{"formula": "Pb3Hg2Te5", "sg": "C2/m", "case": "(100) in-plane biaxial strain of -2.4%", "xc": "PBE", "density of states within about 0.2 eV of the Fermi level [states/eV per atom]": 0.280}
{"formula": "CrFeHgZn", "sg": "P4mm", "case": "P = 4 GPa", "xc": "PBE", "remark": "not the ground state", "density of states within about 0.2 eV of the Fermi level [states/eV per atom]": 0.680, "mean Fermi velocity [10⁵ m/s]": 2.511, "spin polarisation near the Fermi level [%]": -47.05, "largest spin moment on one atom [μB]": 3.560}
{"formula": "Ni3Sb", "sg": "P6_3/mmc", "case": "(0001) in-plane biaxial strain of +1.5%", "xc": "r²SCAN", "density of states within about 0.2 eV of the Fermi level [states/eV per atom]": 0.797, "energy relative to the unstrained cell [meV/atom]": 4.635, "mean in-plane stress, positive in tension [GPa]": 3.765}
{"formula": "LuFeBC", "sg": "P4mm", "xc": "PBEsol", "density of states within about 0.2 eV of the Fermi level [states/eV per atom]": 0.613, "spin polarisation near the Fermi level [%]": -52.49, "largest spin moment on one atom [μB]": 1.355}
{"formula": "MoN", "sg": "P6_3/mmc", "xc": "PBEsol", "density of states within about 0.2 eV of the Fermi level [states/eV per atom]": 0.382}
{"formula": "Ta2WMoP4", "sg": "Pmm2", "case": "-1% uniaxial strain along [100]", "xc": "PBEsol", "density of states within about 0.2 eV of the Fermi level [states/eV per atom]": 0.425, "energy relative to the unstrained cell [meV/atom]": 1.157, "uniaxial stress, positive in tension [GPa]": -2.492}
{"formula": "hexagonal close-packed Zn", "xc": "rSCAN", "density of states within about 0.2 eV of the Fermi level [states/eV per atom]": 0.182}
{"formula": "Ca2Ag2CTe", "sg": "P-6m2", "xc": "PBEsol", "remark": "doubtful", "density of states within about 0.2 eV of the Fermi level [states/eV per atom]": 0.045}